Computed values

Formula & Space group & System & Functional & Remark & Result \\
\hline
Pt$_2$SSe$_2$Te & Pm & As on the Se site (As$_{Se}$) (site 1 of 2), 1-in-8 replacement & r2SCAN & - & density of states within about 0.4 eV of the Fermi level 0.242 states/eV per atom \\
ordered InTe$_{0.25}$Se$_{0.25}$S$_{0.5}$ & Pm, no. 6 & - & r2SCAN+D4 & - & electron effective mass 0.14 electron masses \\
TaSiC2 & P63mc & neutral Si-on-Ta antisite, 32-atom cell, from the pure elements & PET-OMat-S (machine-learned potential) & - & formation energy -0.04 eV \\
WSTe & - & two-dimensional structure & PBE0@PBE & doubtful & electron affinity 3.94 eV \\
ordered In$_{0.5}$Al$_{0.5}$Sb & P$\bar{4}$m2 & Te on the Sb site (Te$_{Sb}$), 1-in-16 replacement & LAK & - & theoretical widest gap near the Fermi level 0.993 eV; theoretical gap between filled and empty levels 0.000 eV \\
TaNbAsP & Imm2 & - & PBE & - & formation energy -0.79 eV per atom \\
platinum(001) surface & Fm$\bar{3}$m & 9.8-Å-thick slab & PBEsol & - & density of states within about 0.2 eV of the Fermi level 1.770 states/eV per atom \\
InAlN2 & I-42d & (110) surface, 6.6 Å film & PBEsol & - & surface energy 1.90 J/m² \\